DFT results

DFT (r2SCAN) gives Ti$_{5}$Sn in Cmmm a volume per atom of 17.9 Å^3/atom.

DFT (r2SCAN) gives ZrMoN in P4/nmm a ρ of 8.27 g/cc, an E$_{compound}$ − E$_{competing}$ phases of 27 meV/atom, a cohesive energy of 6.65 eV per atom and a density of states at the Fermi level of 0.39 per eV per atom.

DFT (r2SCAN) predicts that half-Heusler ScAuPb has a ρ of 10.49 g/cc, an E$_{compound}$ − E$_{competing}$ phases of -40 meV/atom and a cohesive energy of 4.08 eV per atom.

DFT (r2SCAN) predicts that Sc$_{3}$In$_{5}$ in Cmmm has a bulk modulus K of 70 GPa.

hybrid DFT (HSE06) gives SnHgCu2Te2S2 in C2, #5 a computed energy gap of 0.55 eV.

GW (G0W0 from r2SCAN) predicts that Ga$_{2}$SnTe in I$\bar{4}$2d has a computed energy gap of 0.65 eV.

r2SCAN+rVV10 predicts that pyrite-type Ir$_{3}$Te$_{8}$ in R$\bar{3}$ has a volume per atom of 24.5 Å^3/atom.

DFT (r2SCAN) predicts that the (010) surface of Zr3Zn11 in Immm has a surface energy per unit area of 1.46 J m⁻².